Simulation summary

A surface Zn atom (bonded to 3 O, and to N of the adsorbate; 1.7 Å below the adsorbate-free surface's top heavy atom) beside intact adsorbed N2O on bare, unpassivated amorphous InGaZnO4 (coverage 0.86 × 10¹⁴ cm⁻²) was studied in r2SCAN ΔSCF on r2SCAN+rVV10 geometries (remark: its lab check passed, but had no case like this; one small patch, and a learned potential made the glass), where its Zn 2p3/2 relative binding energy (substrate line set to zero) equals 0.69 eV, its initial-state term of ΔE_B(Zn 2p3/2) relative to the substrate line equals 0.60 eV and its Zn 2p3/2 XPS shift due to final-state effects, measured from the substrate's own peak equals 0.09 eV.